Calculated properties

GGA-PBE run on Ta2Co (space group I4/mcm), (101) surface, slab thickness = 7.7 Å finished: E_vac − E_F = 4.28 eV